LDA predicts that the polar orthorhombic Pca21 phase of HfO$_{2}$ in which yttrium replaces 6.25% of the cations, filling consecutive cation planes normal to c one at a time, and 1.56% of the oxygen atoms are removed for charge balance (Hf$_{30}$Y$_{2}$O$_{63}$ simulation cell under stress-free conditions, homogeneous 180° switching through the Pbcm structure with oxygen crossing the metal-atom planes) (remark: the same calculation in r2SCAN+rVV10 missed its lab check; real films switch at far lower fields) has an intrinsic coercive field from max. dE/dP along the path, forward switching of 17.5 MV/cm and an intrinsic E$_{c}$ from the steepest slope of the path (backward) of 17.5 MV/cm.